Simulation summary

Task: estimate the r2SCAN meta-GGA result for TaNbNi10 in P-1.
Answer: formation enthalpy -0.18 eV per atom

Q: What does DFT (PBEsol) give for Ga2SiSe in I-42d?
A: The compression modulus is 63 GPa.

Task: estimate the DFT (PBEsol) result for Pb3Sn3S4TeSe in Cm.
Answer: formation enthalpy -0.47 eV per atom

Q: What does DFT (PBEsol) give for the (100) facet of In2Al3Sb5 in Imm2 (d_slab = 8.9 Å)?
A: The ionisation energy is 4.80 eV.

Q: What does SevenNet-0 (machine-learned potential) give for a neutral Sc vacancy (next to 4 Hf and 8 Zr) in Sc2HfZr4Ti in P4/mmm (pure-element reservoirs, 32-atom supercell)?
A: The formation energy is 1.79 eV.

Task: estimate the r2SCAN meta-GGA result for neutral He at an interstitial site in Sr3AuSn3 in P-1 (28-atom supercell).
Answer: maximum host-atom displacement Δr_max 0.064 Å

Task: estimate the DFT (PBEsol) result for a (010)-cut slab of Ca3PdCu (thickness: approx. 8 Å, indexing: ordered cell, substitution: Ba for outermost Ca).
Answer: work function φ 2.52 eV

Task: estimate the DFT (PBEsol) result for the (10-11) surface of W7Ni6 in R-3m (12.2 Å film).
Answer: work function φ 4.67 eV

Task: estimate the HSE06 hybrid DFT result for the (010) facet of InGaBP3 in Cm (d_slab = 3.7 Å).
Answer: mean nearest-neighbor separation 2.064 Å, height difference between the highest and lowest nuclei in the film 2.225 Å and min. internuclear distance 1.885 Å

Q: What does HLE17 give for a free-standing 2D crystal of ZnMoF6 in C2/m (2 layers thick)?
A: The magnetic moment is 0.25 μ_B/atom.

Task: estimate the rev-vdW-DF2 result for TaMo23Ir8 in I-4m2.
Answer: DOS near E_F (about ±0.4 eV) 1.057 states/eV per atom

Task: estimate the r2SCAN meta-GGA result for the (11-20) surface of AuSn2Sb in R-3m (6.3 Å film).
Answer: DOS near E_F (about ±0.2 eV) 0.457 states/eV per atom

Task: estimate the HSE06 hybrid DFT result for the (010) facet of RbK2SnSb3 in Cm (d_slab = 10.8 Å) (remark: doubtful).
Answer: work function φ 3.21 eV

Q: What does r2SCAN meta-GGA give for a neutral Cr vacancy in Ta2CrB6 in P6/mmm (pure-element reservoirs, 36-atom supercell) (remark: doubtful)?
A: The formation energy is 0.89 eV.

Task: estimate the HSE12s result for the (11-20) facet of Ga2Al3As2Sb3 in R3m (d_slab = 6.3 Å).
Answer: calculated lowest direct bandgap 0.667 eV

Q: What does PET-OMat-S (machine-learned potential) give for ZrTiCo2Ge2 in Pmn2_1?
A: The formation enthalpy is -0.66 eV per atom.